DFT results

Q: What does r2SCAN+SOC give for a neutral vacancy on the cesium sublattice in Cs₂F₅NaNbO (space group I4mm) (30-atom cell, from the pure elements) (remark: doubtful: it includes the strain energy of another functional's geometry)?
A: The defect formation energy is 1.4 eV.

Q: What does GGA-PBEsol give for a neutral vacancy on the indium sublattice (next to 4 P) in AsGaIn₄P₄ (space group I-4m2) (30-atom cell, from the pure elements) (remark: doubtful)?
A: The defect formation energy is 4.2 eV.

Q: What does MACE-MPA-0 (machine-learned potential) give for a neutral germanium interstitial in BaGa₂Ge₂ (space group Cmcm) (30-atom cell, from the pure elements)?
A: The defect formation energy is 1.3 eV.

Q: What does PET-OMat-S (machine-learned potential) give for a neutral vacancy on the selenium sublattice in Ag₂Rb₂Se₂Te₂Zr (space group C2) (36-atom cell, from the pure elements)?
A: The defect formation energy is 3.2 eV.

Task: estimate the HSE result for neutral palladium on the aluminum site in AlNbPd₅ (space group P4/mmm) (28-atom cell, from the pure elements) (remark: doubtful: it includes the strain energy of another functional's geometry).
Answer: defect formation energy 2.5 eV

Q: What does PET-OMAD-S (machine-learned potential) give for neutral copper on the vanadium site in AlCuV₂ (space group P4/mmm) (32-atom cell, from the pure elements)?
A: The defect formation energy is 0.6 eV.

Q: What does GGA-PBEsol give for neutral scandium on the magnesium site in Cu₄MgSc (space group F-43m) (48-atom cell, from the pure elements)?
A: The defect formation energy is 0.2 eV.

Task: estimate the PET-OMAD-S (machine-learned potential) result for a neutral vacancy on the barium sublattice in Au₆Ba₂PdSi (space group R-3m) (30-atom cell, from the pure elements).
Answer: defect formation energy 3.3 eV

Q: What does GGA-PBEsol give for a neutral vacancy on the arsenic sublattice (site 1 of 3) in AlAs₅Ga₄ (space group I-4m2) (50-atom cell, from the pure elements) (remark: doubtful)?
A: The defect formation energy is 3.5 eV.

Task: estimate the HSE result for neutral tellurium on the indium site (6-fold site) in a sheet of BiIn₃Te₆ (40-atom cell, from the pure elements) (remark: doubtful: it includes the strain energy of another functional's geometry).
Answer: defect formation energy 1.9 eV

Task: estimate the WC result for a neutral vacancy on the gallium sublattice (site 3 of 3) in Al₅Ga₃P₈ (space group R3m) (48-atom cell, from the pure elements) (remark: doubtful: it includes the strain energy of another functional's geometry).
Answer: defect formation energy 4.5 eV

Task: estimate the GGA-PBEsol result for a neutral vacancy on the silicon sublattice (site 1 of 3) in Ge₃N₈Si₃ (space group Cc) (28-atom cell, from the pure elements).
Answer: defect formation energy 11.8 eV